{"compound": "Si", "system": "tellurium–nitrogen defect pair (Te_{Si}–N_{i}), charge +1, atom: N with 3 Si at 1.71 to 1.76 Å, part of the defect", "method": "PBEsol ΔSCF on r2SCAN geometries", "remark": "such values missed their lab check; one k-point can split like atoms by about 0.3 eV", "core-level N 1s binding-energy shift (relative to N on Si's site at charge -1) [eV]": -0.13}